When a slab model of the monoclinic HfO₂ (1̄11) surface (P21/c, free-standing, 6 cation layers) (2 Hf of the second cation layer replaced by In, with 1 O vacancy, per 44 Å² cell, no adsorbates) is calculated with r2SCAN+rVV10 (remark: not checked against measurements), the solution energy (taking up bixbyite In2O3 and giving off monoclinic HfO2) is 1.004 eV per In and the doping-induced shift of the dopant-side vacuum level relative to the far-side vacuum level is 0.08 eV.